We ran r²SCAN on HSE06 geometries on a C-on-O substitution in monoclinic ZrO₂ (space group P2₁/c) (charge -1, spin 1/2, on the O site with 4 Zr at a mean 2.21 Å, about C1 symmetry, nucleus: Zr with 6 O at 2.05 to 2.31 Å and 1 C at 2.28 Å, 2.28 Å from the atom with the most spin) (remark: this charge is never the stable one; the isotropic part is numerically unsure by about 3 MHz; the isotropic part lacks core polarization; in a test radical the isotropic part was over 25% off the all-electron value) and found that its isotropic hyperfine parameter a for zirconium-91 is -79.7 MHz.